Simulation summary

- Rb2PdH6 (Fm-3m): PET-OMAD-S (machine-learned potential) (remark: without LO-TO splitting) ω_max(Γ) 1960 cm⁻¹